Computed values

According to GGA-PBEsol, Li2YSbSe4 (P2/m) has a formation energy from the elements of -1.18 eV/atom.
At the r²SCAN level, ZrV2N (Cmmm) shows a formation energy from the elements of -0.83 eV/atom.
At the TPSS level, Rb2AsCl5 (I4mm) shows a formation energy from the elements of -1.39 eV/atom.
At the optB88-vdW level, InAl6P7 (R3m) (remark: doubtful: it includes the strain energy of another functional's geometry) shows a formation energy from the elements of -0.66 eV/atom.
At the LDA level, Nb2Li2Se3O (P3m1) shows a formation energy from the elements of -1.38 eV/atom.
At the GGA-PBEsol level, Mo3B4 (Immm) shows a formation energy from the elements of -0.49 eV/atom.
According to PET-OMAD-S (machine-learned potential), PtSrP (P-6m2) has a formation energy from the elements of -1.13 eV/atom.
According to PET-MAD-S 1.6 (machine-learned potential), Au2BaSi2 (I4/mmm) has a formation energy from the elements of -0.48 eV/atom.
According to r²SCAN, C11b PdTi2 has a formation energy from the elements of -0.47 eV/atom.
According to GGA-PBEsol, Al2CuZr (Cmcm) has a formation energy from the elements of -0.42 eV/atom.
According to GGA-PBEsol, Sc3AgAl2 (P4/mmm) has a formation energy from the elements of -0.41 eV/atom.
According to GGA-PBEsol, Sn2SbAs5 (Fmm2) has a formation energy from the elements of -0.02 eV/atom.